Simulation summary

Crystal, Space group, Functional, Result
ZnZrCl6, No. 163, r²SCAN+rVV10, "energy of the next band above the CBM at the same k-point, relative to the CBM 0.08 eV; smallest energy separation to the next band among states near the valence band maximum 0.00 eV; smallest principal effective mass of holes 4.29 mₑ; maximum eigenvalue of the hole effective-mass tensor 15.04 mₑ; energy separation between the VBM and the opposite-spin valence band edge 0.00 eV; splitting between the top two valence bands at the VBM 0.00 eV"
YAG (Y3Al5O12), Ia-3d, DFT-r2SCAN, "energy of the next band above the CBM at the same k-point, relative to the CBM 0.28 eV; smallest energy separation to the next band among states near the valence band maximum 0.00 eV; smallest principal effective mass of holes 3.50 mₑ; maximum eigenvalue of the hole effective-mass tensor 3.50 mₑ; energy separation between the VBM and the opposite-spin valence band edge 0.00 eV; splitting between the top two valence bands at the VBM 0.00 eV"
YGG (YGG), -, DFT-r2SCAN, "energy of the next band above the CBM at the same k-point, relative to the CBM 1.16 eV; smallest energy separation to the next band among states near the valence band maximum 0.00 eV; smallest principal effective mass of holes 5.76 mₑ; maximum eigenvalue of the hole effective-mass tensor 5.76 mₑ; energy separation between the VBM and the opposite-spin valence band edge 0.00 eV; splitting between the top two valence bands at the VBM 0.00 eV"
Cs2NaAsBr6, No. 225, r²SCAN+rVV10, "energy of the next band above the CBM at the same k-point, relative to the CBM 1.28 eV; smallest energy separation to the next band among states near the valence band maximum 0.21 eV; smallest principal effective mass of holes 2.21 mₑ; maximum eigenvalue of the hole effective-mass tensor 2.21 mₑ; energy separation between the VBM and the opposite-spin valence band edge 0.00 eV; splitting between the top two valence bands at the VBM 0.60 eV"
Cs3Na2I5, Immm, r²SCAN+rVV10, "energy of the next band above the CBM at the same k-point, relative to the CBM 0.58 eV; smallest energy separation to the next band among states near the valence band maximum 0.00 eV; smallest principal effective mass of holes 1.90 mₑ; maximum eigenvalue of the hole effective-mass tensor 4.83 mₑ; energy separation between the VBM and the opposite-spin valence band edge 0.00 eV; splitting between the top two valence bands at the VBM 0.03 eV"
RbCdGeAs2, No. 2, r²SCAN+rVV10, "energy of the next band above the CBM at the same k-point, relative to the CBM 0.50 eV; smallest energy separation to the next band among states near the valence band maximum 0.30 eV; smallest principal effective mass of holes 0.39 mₑ; maximum eigenvalue of the hole effective-mass tensor 18.78 mₑ; energy separation between the VBM and the opposite-spin valence band edge 0.00 eV; splitting between the top two valence bands at the VBM 0.49 eV"
Cd2TeS, P-4m2, r²SCAN+rVV10, "energy of the next band above the CBM at the same k-point, relative to the CBM 2.42 eV; smallest energy separation to the next band among states near the valence band maximum 0.00 eV; smallest principal effective mass of holes 0.47 mₑ; maximum eigenvalue of the hole effective-mass tensor 0.92 mₑ; energy separation between the VBM and the opposite-spin valence band edge 0.00 eV; splitting between the top two valence bands at the VBM 0.00 eV"
Tl2CdGeTe4, I-42m, r²SCAN+rVV10, "energy of the next band above the CBM at the same k-point, relative to the CBM 1.86 eV; smallest energy separation to the next band among states near the valence band maximum 0.51 eV; smallest principal effective mass of holes 0.33 mₑ; maximum eigenvalue of the hole effective-mass tensor 1.91 mₑ; energy separation between the VBM and the opposite-spin valence band edge 0.00 eV; splitting between the top two valence bands at the VBM 0.57 eV"
BT4, No. 59, DFT-r2SCAN, "energy of the next band above the CBM at the same k-point, relative to the CBM 0.09 eV; smallest energy separation to the next band among states near the valence band maximum 0.00 eV; smallest principal effective mass of holes 3.07 mₑ; maximum eigenvalue of the hole effective-mass tensor 27.76 mₑ; energy separation between the VBM and the opposite-spin valence band edge 0.00 eV; splitting between the top two valence bands at the VBM 0.00 eV"
CsCl3, Pnma, "a calculation of effective masses (r²SCAN on HSE06's structure, without spin-orbit coupling)", "energy of the next band above the CBM at the same k-point, relative to the CBM 0.00 eV; smallest energy separation to the next band among states near the valence band maximum 0.00 eV; smallest principal effective mass of holes 2.18 mₑ; energy separation between the VBM and the opposite-spin valence band edge 0.00 eV; splitting between the top two valence bands at the VBM 0.01 eV"
Sc2S3-type lutetium sesquiselenide, -, DFT-r2SCAN, "energy of the next band above the CBM at the same k-point, relative to the CBM 0.00 eV; smallest energy separation to the next band among states near the valence band maximum 0.00 eV; smallest principal effective mass of holes 0.69 mₑ; maximum eigenvalue of the hole effective-mass tensor 0.79 mₑ; energy separation between the VBM and the opposite-spin valence band edge 0.00 eV; splitting between the top two valence bands at the VBM 0.01 eV"
HfZrS6, Pm, r²SCAN+rVV10, "energy of the next band above the CBM at the same k-point, relative to the CBM 0.71 eV; smallest energy separation to the next band among states near the valence band maximum 0.00 eV; smallest principal effective mass of holes 0.44 mₑ; maximum eigenvalue of the hole effective-mass tensor 4.63 mₑ; energy separation between the VBM and the opposite-spin valence band edge 0.00 eV; splitting between the top two valence bands at the VBM 0.17 eV"